First-principles data

formula, case, functional, remark, O 1s core-level shift (CLS) from the mean O binding energy in the pristine film [eV]
"In-Ga-Zn oxide (amorphous, 2:1:2 metal atomic ratio)", "O atom (neighbours Ga at 1.91 Å (which has 3 O), Ga at 1.98 Å (5 O), Zn at 2.03 Å (4 O), In at 2.29 Å (6 O); 2.97 Å from the defect) at an O vacancy (charge 0; the missing O was bonded to 1 In, 1 Ga and 1 Zn; nearest metals Ga at 1.6 Å, In at 1.6 Å, Zn at 2.0 Å, In at 3.3 Å and Zn at 3.4 Å)", HSE06 ΔSCF on r2SCAN geometries, not checked against measurements; a learned potential made the glass, 0.43